Simulation summary

- ordered Mg0.75Zn0.25O (P3m1, trigonal): LAK calculated E_g^dir 2.873 eV
- ZrGeO4 (Cmmm, orthorhombic), -2.25% biaxial strain in the (010) plane: HSE06 calculated E_g^dir 3.340 eV
- Al4NP3 (Amm2, orthorhombic), on the lattice of Ga4NP3: r2SCAN (remark: doubtful: the gap is so narrow that the bands may be crossed or inverted) calculated E_g^dir 0.124 eV
- MgHgSe2 (C2/m): LDA calculated E_g^dir 1.064 eV